Computed values

Q: What does r2SCAN meta-GGA give for an O atom (bonded to 4 Zn; 3.25 Å from the defect) at an O vacancy (charge 0; the missing O was bonded to 1 In and 3 Zn; nearest metals In at 1.9 Å, Zn at 2.0 Å, Zn at 2.5 Å, Zn at 2.6 Å and Zn at 3.3 Å) in amorphous ternary oxide containing indium and zinc in a mole ratio of 1 to 2 (remark: such values missed their lab check; a learned potential made the glass; the structure isn't a minimum in HSE06; includes a lasting rearrangement of the glass; the sign means little, as η is near 1)?
A: The ¹⁷O quadrupolar coupling constant C_Q is -2.46 MHz and the quadrupole asymmetry parameter η is 0.92.

Q: What does r²SCAN+rVV10 give for the reaction B-O + H2O → B-OH + H-O of one molecule with one B-O bond in amorphous Si28B6P4O75 (BPSG, 3 B : 2 P : 14 Si) (at one 1.36 Å bond picked for a low product, with the attacked B bonded to 3 O, and the leaving O to 1 B and 1 Si at an angle of 149° to the bond, in the product) (remark: the glass is a bond-switching model; other bonds change too)?
A: The distance between the attacked B and the leaving O is 3.33 Å, the distance between the attacked B and the O of the molecule is 1.35 Å, the d(O_molecule–H_transferred) is 4.10 Å and the O···H distance (leaving atom to transferred atom) is 0.98 Å.

Task: estimate the transition-state theory on r²SCAN+rVV10 (no better than guessing on published processes) result for the initial uptake of tetrakis(dimethylamido)hafnium after the inhibitor (dimethylamino)trimethylsilane (100 Pa; a layer with a one-molecule gap in each cell wherever it stays) on bare TiN(100) versus amorphous HfO2 with 6.7 OH per nm² (precursor at 10 Pa) (remark: this method missed its lab check on sticking probabilities; first steps on ideal surfaces, not a film's selectivity; one patch of a glass that a learned potential made; this approach missed its lab check on selectivity; uptake on HfO2 is rough; uptake on TiN(100) may be too high).
Answer: orders of magnitude in uptake-rate ratio, TiN(100) over HfO2, at 150 °C 0.0 and orders of magnitude in uptake-rate ratio, TiN(100) over HfO2, at 250 °C 0.0

Q: What does LAK on r²SCAN geometries give for an O atom (of a hydroxyl; neighbours Zn at 2.02 Å (which has 4 O), In at 2.21 Å (6 O), Zn at 2.26 Å (5 O); H at 0.970 Å; 0.97 Å from the defect) at interstitial H (charge +1; as a hydroxyl; nearest metals Zn at 2.5 Å, Zn at 2.7 Å, Zn at 2.8 Å, In at 2.9 Å and Ga at 3.6 Å) in amorphous indium gallium zinc oxide with an atomic ratio of In:Ga:Zn = 4:2:3 (remark: such values missed their lab check; a learned potential made the glass)?
A: The ¹⁷O quadrupolar coupling constant C_Q is -6.68 MHz and the quadrupole asymmetry parameter η is 0.48.

Task: estimate the PBE0-D3(BJ)//ωB97X-D3(BJ) result for SiF2(OH)2 → SiF(OH)2 + F (gas phase) (remark: not checked against measurements).
Answer: dissociation energy at 0 K 6.77 eV

Q: What does r2SCAN meta-GGA give for substitutional Ti at the Al site of the Σ5 (310)[001] symmetric tilt grain boundary in CsCl-type IrAl (lowest-energy site, one solute atom per 0.85 nm²)?
A: The shortest Ti-Ir distance from the solute is 2.70 Å, the shortest Ti-Al distance from the solute is 3.00 Å, the Bader charge of the Ti solute is 1.63 e and the V_Vor(Ti solute) is 16.0 Å^3.

Q: What does HISS give for near-interfacial V_O defect with one H atom added, a-Al2O3 on a-InGaZn4O7 (in the amorphous InGaZn4O7, 2.2 Å away from interface 1) (remark: one site in one model; a metastable level in HSE06; the glass itself may hold the carrier; the passivant doesn't stay bonded at the defect; includes a wider rearrangement of the stack; its depth differs with its charge; the same calculation in HSE06 missed its lab check)?
A: The ε(+3/+2) − E_VBM, a-InGaZn4O7 is 2.77 eV.

Q: What does r²SCAN on r²SCAN+rVV10 geometries give for a Cl atom (in ClP; bonded to P) of reacted PCl3 (split into ClP (on O and Ru) and 2 × Cl (on Ru)) on (2×2)-O_hcp/Ru(0001) at θ_O = 0.25 (surface coverage 0.99 nm⁻²) (remark: other products may be lower)?
A: The ground-state QTAIM charge of Cl is -0.56 e, the atoms-in-molecules (AIM) charge on Cl with the core vacancy present and its charge counted is 0.03 e and the ΔN_Bader of the adsorbate (core-hole state minus ground state, overestimates charge transfer) is 0.80.